compound	case	method	remark	result
fluorinated α-Al2O3(0001), with 15.3 bridging F per nm²	etch step *AlF3 + *O + HF(g) + HF(g) → *AlF3-F + *O-H + HF(g) (HF splitting its H-F bond over AlF3 and O, with a second HF as the proton's relay), 1.37 nm² cell	ωB97M-V//r²SCAN+rVV10	not checked against measurements	E_ads of both molecules together before reaction (negative if bound) -0.50 eV
Ga diffusion along the Σ7(321)[-111] STGB in fcc Al	-	r²SCAN	this method missed its lab check	Em of the substitutional Ga–Al vacancy pair along [-111] 0.58 eV; Em of the substitutional Ga–Al vacancy pair along [1-45] 0.58 eV
reaction Me-amd* → CH3NC(CH3)NCH2* + H* on Ru/Si-terminated CsCl-type RuSi(110)	Me-amd: N,N'-dimethylacetamidinate	RPBE//rev-vdW-DF2	-	transition-state energy relative to the adsorbed reactant 1.17 eV
surface reaction (CH3)3CNH* + O* ⟶ (CH3)3CN* + OH* on the Mo(110) slab	-	RPBE//rev-vdW-DF2	-	transition-state energy relative to the separately adsorbed reactants 1.05 eV
diffusion of subsurface H toward the Rh(100) surface	1.7 H atoms/nm², from its most stable site 2.15 to 4.3 Å deep to that up to 2.15 Å deep, no tunneling	RPBE + harmonic transition-state theory on rescaled rev-vdW-DF2 geometries and vibrations	-	log₁₀[k(200 °C)/s⁻¹] 7.3; log₁₀[k(300 °C)/s⁻¹] 8.3; log₁₀[k(400 °C)/s⁻¹] 9.0
diamond cubic Si	Si_i center, in its lowest form at each charge	r²SCAN	-	relaxation volume at charge -1, Fermi level at the top of the valence band 10.6 Å^3; relaxation volume for q = -1, EF at the CBM 13.5 Å^3; min. slope of formation energy vs. (001) biaxial tensile strain across orientational variants of the defect, q = -1, EF = VBM -96 meV/%; upper bound over defect orientations of the formation energy change per unit tensile biaxial strain in the (001) plane, charge -1, Fermi level at VBM -53 meV/%; strain sensitivity of the defect formation energy under [110] uniaxial tensile stress, signed minimum over orientations (q = -1, Fermi level at VBM) -85 meV/%; maximum strain derivative of the defect formation energy over orientations, uniaxial tension along [110], charge state -1, Fermi level at the VBM 36 meV/%
amorphous SiO2 surface bearing 4.1 OH groups per nm²	reaction O-H* + Hf(NMe2)4 → O-Hf(NMe2)3* + HNMe2 (Hf(NMe2)4 = tetrakis(dimethylamido)hafnium) at a full inhibitor layer of butyltrihydroxysilane (bound by Si(nBu)(OH)3 + H* → SiC4H11O2* + H2O; 2.8 per nm²), 1.45 nm² cell, gas at 10 Pa	transition-state theory on ωB97M-V//r²SCAN+rVV10	not checked against measurements; an unconfirmed saddle; one patch of a glass that a learned potential made; the slab has a lower form; with estimated vibrations	log k (base 10, k in s⁻¹) for the surface reaction from the adsorbed state at 250 °C 2.6
Ru(0001)-(2×2) with 0.25 ML of O in hcp sites	C atom (bonded to 3 H and Si; one of 3 alike) of intact adsorbed SiMe3Cl, coverage 0.99 per nm²	r²SCAN ΔSCF on r²SCAN+rVV10 geometries	its lab check passed, but had no case like this; at best metastable, as a reacted form is lower; the hole is probably overscreened in this small cell	C 1s core-electron binding energy (CEBE) from EF on a scale anchored to one measured line 284.39 eV